Within r2SCAN+rVV10, TiCl4 on an isolated monolayer of WS2 (molecularly adsorbed at 0.72 per nm²) is found to have a min. nonbonded d(Ti···S), Ti in adsorbate, S in surface of 3.93 Å and a largest Ti-Cl bond length change, adsorbed minus free molecule of 0.003 Å. Within r2SCAN+rVV10, TiCl4 on an isolated monolayer of MoS2 (molecularly adsorbed at 0.72 per nm²) is found to have a min. nonbonded d(Ti···S), Ti in adsorbate, S in surface of 3.92 Å and a largest Ti-Cl bond length change, adsorbed minus free molecule of 0.003 Å.